Simulation summary

NbAl₃ (I4/mmm, No. 139), Zr dopant on an Al site, the lowest of the inequivalent sites
functional: PBEsol on r2SCAN geometries
remark: not checked against measurements
solution energy (against bulk Zr and bulk Al): 0.87 eV

AuAl₂ (Fm3̄m, No. 225), Sn dopant on an Al site, rich limits set by the pure elements or spontaneous vacancies, ignoring other compounds
functional: RPBE on r2SCAN geometries
remark: not checked against measurements
solution energy (Au-rich, Sn from bulk Sn): 0.24 eV
solution energy (Al-rich, Sn from bulk Sn): 0.86 eV

TiAl₃ (I4/mmm, No. 139), S at an interstitial site, most stable site, S next to 2 Ti and 4 Al, S taken from S2 gas
functional: PBEsol on rescaled r2SCAN geometries
remark: not checked against measurements
solution energy (without zero-point energy): 0.84 eV
solution energy (with zero-point energy from r2SCAN): 0.88 eV

Ta₂N (P3̄1m, No. 162), Os at an interstitial site
functional: optB86b-vdW on r2SCAN geometries
remark: not checked against measurements
solution energy (against bulk Os): 6.12 eV

Nb₂N (P3̄1m, No. 162), Rh dopant on a N site, the lowest of the inequivalent sites
functional: r2SCAN
remark: not checked against measurements
solution energy (against bulk Rh and N2): 6.50 eV

W₂C (P3̄1m, No. 162), Sb dopant on a W site, rich limits set by the pure elements or spontaneous vacancies, ignoring other compounds
functional: optB86b-vdW on r2SCAN geometries
remark: not checked against measurements
solution energy (W-rich, Sb from bulk Sb): 4.37 eV
solution energy (C-rich, Sb from bulk Sb): 4.29 eV

amorphous As₂Se₃ network, one Ar atom, at one cell's lowest site, centred 2.83 Å from the nearest atom of the undisturbed glass, closest contact Ar to Se 3.26 Å
functional: r2SCAN+rVV10
remark: not checked against measurements; a learned potential made the glass
solution energy (from the free gas, negative if bound): -0.02 eV
zero-point correction to the solution energy: 0.01 eV

Ta₂C (P3̄m1, No. 164), Ti at an interstitial site
functional: r2SCAN
remark: not checked against measurements; a lower, disordered structure isn't counted
solution energy (against bulk Ti): 7.03 eV

Mo₃Al (Pm3̄n, No. 223), Na dopant on an Al site
functional: r2SCAN
remark: not checked against measurements
solution energy (against bulk Na and bulk Al): 4.67 eV

single interstitial Ir atom in a-SrTiO₃, charge +2, Fermi level at mid-gap, mean over cells' lowest sites
functional: r2SCAN+rVV10 on r2SCAN geometries
remark: not checked against measurements; a learned potential made the glass
solution energy (against bulk Ir): 2.34 eV
solution energy (against a free Ir atom): -5.23 eV

RhSi (Pnma, No. 62), Al dopant on a Si site, rich limits set by the pure elements or spontaneous vacancies, ignoring other compounds
functional: r2SCAN
remark: not checked against measurements
solution energy (Rh-rich, Al from bulk Al): -1.53 eV
solution energy (Si-rich, Al from bulk Al): 0.16 eV

single interstitial Co atom in a-TiSi₂O₆, charge -1, Fermi level at mid-gap, mean over cells' lowest sites
functional: HSE06 on r2SCAN geometries
remark: not checked against measurements; a learned potential made the glass; charge or spin leaves the guest in some cells; an electronic state is unsure; this method may prefer other sites
solution energy (against a free Co atom): 0.34 eV